Computed values

According to r2SCAN+U+rVV10 shifted to the HSE06 gap, monoclinic MnTlFrCl4 in P21/m, no. 11 has a refractive index at 589 nm (along b) of 1.83, a refractive index at 589 nm (at 44° from a) of 1.86 and a refractive index at 589 nm (at 20° from c) of 1.88.
According to r2SCAN+rVV10, monoclinic CaN4H16B2 in C2/m, no. 12 has an elastic constant (C46) of 2.2 GPa.
At the DFT (r2SCAN) level, triclinic KC3O5N4H in P-1, no. 2 shows a mean Bader basin volume (K) of 19.9 Å³, a mean Bader basin volume (C) of 7.0 Å³, a mean Bader basin volume (O) of 15.4 Å³, a mean Bader basin volume (N) of 11.4 Å³ and a mean Bader basin volume (H) of 5.9 Å³.
According to DFT (r2SCAN), orthorhombic Pt6Pd2La2P in Amm2, no. 38 has an interband ε2 (0.5 eV) of 55, an interband ε2 (0.75 eV) of 44, an interband ε2 (1 eV) of 41, an interband ε2 (1.25 eV) of 33, an interband ε2 (1.5 eV) of 31 and an interband ε2 (2 eV) of 24.
According to hybrid DFT (HSE06), InRhBr6 in C2 has a calculated least direct gap of 3.04 eV and a calculated band gap with spin-orbit coupling of 2.84 eV.
At the r2SCAN+rVV10 level, monoclinic In2ScTmTe4 in P2/m, no. 10 shows an absorption of a small sphere in water (400 to 700 nm) of 5.9 μm²/μm³ and an absorption of a small sphere in water (700 to 1350 nm) of 0.74 μm²/μm³.
At the DFT (r2SCAN) level, Na2CmF6 in P-3 shows a hole mass (in the ab plane) of 9.3 m_e and a hole mass (along c) of 7.8 m_e.
According to r2SCAN+rVV10, monoclinic Cd2Ba3Sb4 in C2/m, no. 12 has a shear modulus of 21.6 GPa, a Young's modulus of 54.3 GPa, a Poisson ratio of 0.26, a density of 5.96 g/cm³, a hydrostatic bulk modulus of 36.6 GPa and a universal anisotropy index of 0.53.
According to DFT (r2SCAN), Sc3CuAg2 in P4/mmm has a nearest neighbours (Sc–Cu) of 2.83 Å and a nearest neighbours (Sc–Ag) of 2.95 Å.
At the r2SCAN+U level, tetragonal CoCuK2F6 in P4/mmm, no. 123 shows a states at the Fermi level per eV per atom of its element (Cu 3d) of 0.78, a states at the Fermi level per eV per atom of its element (Co 3d) of 0.009 and a states at the Fermi level per eV per atom of its element (F 2p) of 0.034.
At the hybrid DFT (HSE06) level, trigonal WTlCsCl6 in P312, no. 149 shows a calculated band gap of 1.3 eV.
According to DFT (r2SCAN), monoclinic Ga2Zn3Ag3 in C2/m, no. 12 has a field gradient Vzz (Ga) of -8.32 ×10²¹ V/m², a field gradient's asymmetry (Ga) of 0.26, a quadrupole coupling size (Ga) of 34.4 MHz and a highest NQR line (Ga) of 17.4 MHz.
At the DFT (r2SCAN) level, rhombohedral Ca2BN2Br in R-3m, no. 166 shows a mean Bader basin volume (Ca) of 13.3 Å³, a mean Bader basin volume (B) of 3.8 Å³, a mean Bader basin volume (N) of 23.0 Å³ and a mean Bader basin volume (Br) of 34.6 Å³.
According to DFT (r2SCAN), Ca2Pt2Cu in Immm (remark: metallic, and in good metals electrons carry most of the heat) has a bulk over shear modulus of 2.45, a longitudinal sound speed of 4.04 km/s, a transverse sound speed of 2.08 km/s, a mean sound speed of 2.33 km/s, a Debye temperature of 254 K and a minimum lattice thermal conductivity of 0.61 W/(m K).
According to r2SCAN+rVV10, trigonal InScMgCl6 in P-31c, no. 163 has a highest NQR line (Cl) of 5.40 MHz.
According to r2SCAN+U shifted to the HSE06 gap, monoclinic FeLi3O4 in P2/c, no. 13 has a refractive index at 589 nm (at 3° from a) of 2.66, a refractive index at 589 nm (along b) of 2.85 and a refractive index at 589 nm (nearly perpendicular to the ab plane) of 3.02.